Calculated properties

formula, symmetry, measured, functional, shear modulus G [GPa], Young modulus [GPa], negative ratio of transverse to axial strain, calculated density [g/cc], bulk modulus B [GPa], Ranganathan–Ostoja-Starzewski anisotropy index
LaGaSi, P3m1, -, r2SCAN, 56.6, 135, 0.20, 5.78, 70.8, 0.78
Rb2SeCl6, Fm-3m, density = 3.07 g/cm³ (cubic I1_1), r²SCAN+rVV10, 10.7, 27.0, 0.26, 3.15, 19.0, 0.42
Sc5Mn2C7, Cmmm, -, r2SCAN, 93.2, 226, 0.21, 4.22, 129, 0.88
CaGeSi, R-3m, -, r2SCAN, 39.6, 98.0, 0.24, 3.47, 61.0, 0.55